When a sheet of Hf2Sn3Se10 (C2/m) (2 layers) is calculated with rVV10, the average DOS within approximately ±0.2 eV of the Fermi level is 0.318 states/eV per atom.
We ran DFT-HSE06 on the (11-20) surface of Hf4SbAsP2 (P-6m2) (5.6 Å film) and found that its average DOS within approximately ±0.2 eV of the Fermi level is 0.248 states/eV per atom.